Ruddlesden-Popper Sr₃Fe₂O₆ (space group No. 139), (103) surface plane, outermost layer O, subsurface Sr, from the bulk band edges by r²SCAN+U -> IP 5.18 eV
orthorhombic Rb₂Mg₅As₄ (space group No. 63), magnesium vacancy (V_Mg), crystallographic site 4c, frac. coords. [0, 0.01, 0.25] by r²SCAN+rVV10 with HSE06 band edges -> number of unpaired electrons per defect of charge 0 0.00, number of unpaired electrons per defect of charge -1 1, number of unpaired electrons per defect of charge -2 0.00